r²SCAN predicts that a neutral Na self-interstitial (Naᵢ) in Na₂MoF₆ (space group No. 162) (27-atom supercell, referenced to the pure elements) has a formation enthalpy of -2.17 eV.
GGA-PBEsol predicts that a Co-for-Ni substitution (Co_Ni) in NiAl₇ (space group No. 225) (1 of 4 replaced) has an energy of substitution of 0.26 eV.